DFT results

hexagonal Mg3Ir2PtIn3 (P-62m, hexagonal), (10-10)-oriented surface, thickness t = 6.6 Å by HSE06 (remark: doubtful) → WF 4.2 eV
tetragonal Li2CuSn2 (I41/amd, tetragonal), (101)-oriented surface, thickness t = 8.6 Å by SG4 → WF 3.6 eV
hexagonal Ir (P63/mmc, hexagonal), (0001)-oriented surface, thickness t = 6.6 Å by r2SCAN → WF 5.8 eV; vs experiment: Ir (fcc, Fm-3m): work function 5.27 eV (298 K)
W4B3, (010) film, about 8 Å thick, with Cr for the outermost W by PBEsol → WF 4.7 eV
tetragonal Ta3Mo2Rh (P4/mmm, tetragonal), (110)-oriented surface, thickness t = 9.1 Å by PBEsol → WF 4.8 eV
V2MnPd8, film, in (100) orientation,, film thickness ~13 Å, plane indexed on the ordered lattice by r2SCAN (remark: doubtful) → WF 4.1 eV
trigonal Pd2SnSe3 (P-3m1, trigonal), (0001)-oriented surface, thickness t = 10.0 Å by OFR2 → WF 4.6 eV
hexagonal KVSe2 (P63/mmc, hexagonal), (11-20)-oriented surface, thickness t = 3.5 Å by WC (remark: doubtful: the cells may differ in a second way, such as a distortion that only some of them made, so their differences needn't come from the stated change) → WF 3.4 eV
monoclinic ordered Zr0.5Ti0.5N (C2/m, monoclinic), (010)-oriented surface, thickness t = 6.2 Å by PBEsol → WF 3.1 eV
orthorhombic Sc2Co2Zn (Immm, orthorhombic), (100)-oriented surface, thickness t = 9.8 Å by r²SCAN+rVV10 → WF 4.0 eV
V5Cr4Zn (P4/mmm), (110) surface, 8.2 Å film by HSE06 → WF 4.9 eV
Pt8Ge (I4/mmm), (100) surface, 8.3 Å film by HSE06 → WF 5.1 eV
tetragonal Cu2SiSe4 (I-42m, tetragonal), (101)-oriented surface, thickness t = 18.9 Å by r2SCAN → WF 5.7 eV
half-Heusler TiIrAs (F-43m), (110) surface, 8.3 Å film by vdW-DF3-opt1 → WF 4.4 eV
trigonal Mg3Y2Au4 (P-3m1, trigonal), (0001)-oriented surface, thickness t = 9.5 Å by r2SCAN → WF 3.6 eV
hexagonal MoZn3 (P63/mmc, hexagonal), (0001)-oriented surface, thickness t = 4.4 Å by r²SCAN+D3(BJ)-ATM (remark: doubtful) → WF 4.4 eV